{"compound": "Ba3CaGe2O8", "space_group": "No. 164", "method": "rigid-ion Morse (force field)", "VRH shear modulus G [GPa]": 39.13, "Young's modulus (Voigt–Reuss–Hill average) [GPa]": 98.80, "elastic modulus C11 [GPa]": 119.6, "elastic modulus C12 [GPa]": 44.38, "elastic modulus C13 [GPa]": 31.08, "elastic modulus C33 [GPa]": 176.9}
{"compound": "MnPtP", "space_group": "P4/nmm", "method": "DFT (PBEsol)", "formation energy from the elements [eV/atom]": -0.20}